Simulation summary

When cubic Bi3InO6 [Ia-3] is calculated with r2SCAN meta-GGA, the ρ_calc is 8.55 g/cc, the signed distance to the hull of all other phases (positive above) is 108 meV atom⁻¹ and the cohesive energy is 3.95 eV/atom.